PBEsol ΔSCF on r2SCAN+rVV10 geometries run on adsorbate-free Ru(0001), surface Ru atom (bonded to 9 Ru, and to Ru of the adsorbate; level with the adsorbate-free surface's top heavy atom; one of 2 alike) beside intact adsorbed RuCp2, coverage 0.99 per nm² (remark: its lab check passed, but had no case like this; partly dissociated, with a bond stretched by over 18%) finished: BE(Ru 3d5/2) relative to the Fermi edge with single-line experimental calibration = 279.76 eV, ΔEB(Ru 3d5/2) relative to the substrate line = -0.23 eV